Q: What does PET-OMat-S+D3(BJ) (machine-learned potential) give for silver tin antimonide (AgSnSb) in F-43m?
A: The ΔH_f is 0.04 eV/atom.

Q: What does r2SCAN give for BeCu2SiS4 in I-42m (+1% biaxial strain in the (100) plane)?
A: The lowest zone-centre optic mode frequency (negative when imaginary) is 108.1 cm^-1, the one-third of the trace of the high-frequency dielectric tensor is 6.575 and the isotropically averaged refractive index n(λ → ∞) is 2.564.

Q: What does PET-OMat-S (machine-learned potential) give for Hg2As3P in Pc?
A: The V/N is 27.9 Å³ per atom.

Q: What does PBEsol give for Bi2AsSe2 in C2/m?
A: The ΔH_f is -0.22 eV/atom.